Computed values

The O_i-Si_Y complex in cubic O3Y2 [#206] (C1-symmetric defect with net charge -1) was studied in RPBE at r2SCAN's lattice, where its mean distance from Si to 4 O neighbours (for the defect's Si) equals 1.659 Å and its bond length O-Si (the shortest at the defect) equals 1.641 Å.